{"formula": "amorphous HfO2 with 6.7 OH per nm²", "case": "pinacolborane adsorbed, 1.19 nm² cell", "xc": "r2SCAN+rVV10", "remark": "includes a surface proton's move; one patch of a glass that a learned potential made", "shortest boron–oxygen distance, from the molecule to the surface [Å]": 1.43, "shortest oxygen–hafnium distance, from the molecule to the surface [Å]": 2.28, "shortest oxygen–hydrogen distance, from the molecule to the surface [Å]": 1.69, "Δd_max(B–O)/d_0 upon adsorption [%]": 11, "Bader net charge of the adsorbate [e]": 0.04}
{"formula": "gaseous Fe(CO)3(NMe3)", "case": "name: tricarbonyl(trimethylamine)iron", "xc": "ωB97X-D3(BJ)", "ZPE correction [eV]": 4.013}